r²SCAN with semicore states predicts that an O atom (bonded to 1 Ga and 2 Zn at 1.83 to 1.88 Å) in low-density amorphous InGaZnO4 (5.53 g/cm³) (defect-free, melt-quenched sample 4) (remark: such values missed their lab check; a learned potential made the glass) has a quadrupole coupling C_Q of ¹⁷O of 3.79 MHz.